crystal & space group & case & method & remark & result \\
\hline
a-Te-As (23 at.% As, balance Te) & - & - & r2SCAN with HSE06's shift & - & calculated Tauc gap 0.756 eV; refractive index at 1550 nm 4.241 \\
Th3P4-type Zr$_{3}$N$_{4}$ & - & O$_\text{N}$ center, chemical potentials set by the host's decomposition products & r2SCAN with HSE06 band edges & further charges may be stable & formation energy with Fermi level in mid gap 0.39 eV \\
monoclinic Sc$_{8}$Ni$_{2}$Ir & C2/m & - & r2SCAN meta-GGA & - & field gradient Vzz (Ir) 14.0 ×10²¹ V/m²; field gradient's asymmetry (Ir) 0.61 \\
orthorhombic Fe$_{2}$IrPt$_{2}$ & Immm & - & r2SCAN meta-GGA & - & field gradient Vzz (Pt) 5.10 ×10²¹ V/m²; field gradient's asymmetry (Pt) 0.35 \\
hexagonal InGaO$_{3}$(10$\bar{1}$0) on trigonal BiPO$_{4}$(0001) & - & - & r2SCAN+rVV10 with HSE06 band edges & - & conduction offset (film less substrate) -2.24 eV \\
a-Te-In (16 at.% In, balance Te) & - & - & r2SCAN meta-GGA & - & static dielectric constant 34.102 \\
BiTeI on MoS2 & - & - & r2SCAN+rVV10 with HSE06 band edges & this method failed a lab check: barrier for holes & hole barrier from the lower sheet into the upper 0.073 eV \\
amorphous HfSiO4 & - & Ni on Si's site, mean over sites & HSE06 hybrid DFT & this method failed its lab check; a learned potential made the glass & transition level above valence band (0/-1) 1.27 eV; transition level below conduction band (0/-1) 4.66 eV; transition level above valence band (-1/-2) 2.77 eV; transition level below conduction band (-1/-2) 3.17 eV; transition level above valence band (-2/-3) 5.39 eV; transition level below conduction band (-2/-3) 0.55 eV \\
Ge7Si25 & P1 & holes & r2SCAN with spin–orbit coupling & The undoped crystal's own electrons and holes change the coefficient by 10 μV/K or more up to 10¹⁹ per cm³ at 900 K, and the second set's often at heavier doping and lower temperature too. Those values hang on the gap, and on giving electrons and holes the same relaxation time. r2SCAN usually makes a gap too narrow. HSE06 gives these bands a gap of 1.04 eV & highest power factor over relaxation time (with a coefficient of at least 100 microvolt per K, 300 K) 13 ×10¹⁰ W/(m K² s) \\
tetragonal LaAuTe$_{2}$ & P$\bar{4}$2$_{1}$m & - & r2SCAN+rVV10 & - & field gradient Vzz (Au) 7.75 ×10²¹ V/m²; field gradient's asymmetry (Au) 0.00 \\
hexagonal HfMn$_{6}$Si$_{6}$ & P6/mmm & - & r2SCAN with spin–orbit coupling & - & orbital moments (spins along c, Mn) 0.025 μB; orbital moments (spins along a, Mn) 0.019 μB \\
Ca8N5 & F-43m & - & HSE06 hybrid DFT & - & calculated least direct gap 1.08 eV \\
rhombohedral Li$_{2}$PtAl$_{2}$ & R$\bar{3}$m & - & r2SCAN meta-GGA & - & field gradient Vzz (Pt) 10.5 ×10²¹ V/m²; field gradient's asymmetry (Pt) 0.00 \\
tetragonal Ba$_{2}$ZnN$_{2}$ & I4/mmm & - & r2SCAN shifted to the HSE06 gap & - & onset of direct absorption at 10 per μm 2.53 eV; direct absorption at 589 nm 6.4 per μm \\
monoclinic BaZn$_{2}$(AsO$_{4}$)$_{2}$ & P2$_{1}$/c & Zn$_\text{Ba}$ center, growth conditions giving the lowest defect formation energy & r2SCAN with HSE06 band edges & - & formation energy with Fermi level at valence band top (charge +1) 0.22 eV \\
orthorhombic BaVF$_{4}$ & Cmcm & - & r2SCAN with spin–orbit coupling & - & magnetic anisotropy constant 0.014 MJ/m³; magnetic anisotropy energy 0.0079 meV per magnetic atom \\
Y4Cu3Au & Pmm2 & 197Au Mössbauer spectrum & r2SCAN meta-GGA & - & quadrupole splitting (Au) 2.73 mm/s; field gradient Vzz (Au) 22.8 ×10²¹ V/m²; field gradient's asymmetry (Au) 0.91 \\
rhombohedral HgCd$_{2}$O$_{3}$ & R$\bar{3}$m & - & GW (G0W0 from r2SCAN) & - & calculated band gap 1.41 eV \\
zinc-blende GaAs & F-43m & Ga on As's site next to Se on As's site & HSE06 hybrid DFT & - & binding energy (positive if they attract) (Ga_As(0) + Se_As(+1) → Ga_As–Se_As(+1)) 0.12 eV; binding energy (positive if they attract) (Ga_As(-1) + Se_As(+1) → Ga_As–Se_As(0)) 0.35 eV; binding energy (positive if they attract) (Ga_As(-2) + Se_As(+1) → Ga_As–Se_As(-1)) 0.59 eV \\
Ba4Bi2O & I4mm & O on Bi's site, site 2a at 0 0 0.53 & r2SCAN+rVV10 with HSE06 band edges & - & transition level below conduction band (+1/0) 0.05 eV \\
monoclinic K$_{2}$CuGa$_{3}$Se$_{6}$ & C2/c & geometry: r2SCAN-rVV10 & G0W0 from r2SCAN, plus r2SCAN's shift by spin-orbit coupling & - & calculated band gap 2.68 eV \\
tetragonal Fe$_{3}$CuAl$_{4}$ & P4/mmm & - & r2SCAN with spin–orbit coupling & - & magnetic anisotropy constant 0.11 MJ/m³; magnetic anisotropy energy 0.023 meV per magnetic atom \\
tetragonal Cd$_{5}$OS$_{4}$ & I$\bar{4}$m2 & S$_\text{i}$ center, growth conditions giving the lowest defect formation energy & r2SCAN with HSE06 band edges & - & formation energy with Fermi level at valence band top (charge +4) 0.81 eV; formation energy with Fermi level at valence band top (charge +3) 0.43 eV; formation energy with Fermi level at valence band top (charge +2) 0.28 eV \\
half-Heusler DyNiBi & - & N$_\text{Bi}$ center & HSE06 hybrid DFT & 4f levels left out & transition level above valence band (0/-1) 0.02 eV; transition level below conduction band (0/-1) 0.29 eV; transition level above valence band (-1/-2) 0.20 eV; transition level below conduction band (-1/-2) 0.11 eV \\
Ti3Sb & Pm-3n & - & r2SCAN meta-GGA & - & Curie temperature 177 K; mean field temperature 227 K; Curie Weiss temperature 227 K; magnon bandwidth 251 meV; spin wave stiffness 153 meV Å²; exchange stiffness 2.2 pJ/m \\
SrMnIrP2 & I-4m2 & - & r2SCAN meta-GGA & - & Neel temperature 320 K; magnon bandwidth 143 meV \\
Fe2RhPd2 & C2/m & - & r2SCAN with spin–orbit coupling & - & orbital moments (spins along [1 0 0.44], Fe) 0.066 μB; orbital moments (spins along [1 0 0.44], Rh) 0.069 μB; orbital moments (spins along [1 0 0.44], Pd) 0.037 μB; orbital moments (spins along b, Fe) 0.060 μB; orbital moments (spins along b, Rh) 0.064 μB; orbital moments (spins along b, Pd) 0.033 μB \\
tetragonal Zr$_{5}$Co$_{2}$Au & I4/mcm & - & r2SCAN meta-GGA & - & quadrupole coupling size (Au) 55.6 MHz; highest NQR line (Au) 27.8 MHz \\
cubic Nb$_{4}$Fe$_{2}$N & Fd$\bar{3}$m & neutral V$_\text{Nb}$ center, Wyckoff 16c, x = 0, y = 0, z = 0, niobium-rich & r2SCAN meta-GGA & ends as Fe on Nb's site, 4.2 Å from a vacancy of Fe & change of net moment -1.8 μB \\
hexagonal CaTa$_{4}$O$_{11}$(10$\bar{1}$2) with a hexagonal SrAs(10$\bar{1}$0) overlayer & - & - & r2SCAN+rVV10 & - & work of separation 1.48 J/m²; interface dipole -0.32 eV \\
Mg5TiAu6 & Immm & - & r2SCAN meta-GGA & - & field gradient's asymmetry (Ti) 0.06 \\
RuAl(110)/ML BiOBr junction & - & - & r2SCAN+rVV10 with HSE06 band edges & this method failed a lab check: a barrier's change between two contacts, against spectra & electron barrier -0.515 eV \\